DFT results

BN (space group F-43m), C on N's site next to a vacancy of B, charge 0, spin 1, about C3v symmetry, nucleus: B with 4 N at 1.53 to 1.58 Å, 1.53 Å from the atom with the most spin, mean of 6 alike
functional: DD-PBE0 on HSE06 geometries
isotropic hyperfine parameter a for ¹¹B: -7.51 MHz
dipolar hyperfine coupling T of ¹¹B (A∥ = a_iso + 2T): 1.44 MHz
site spin magnetisation (Voronoi-cell integration): -0.003 electrons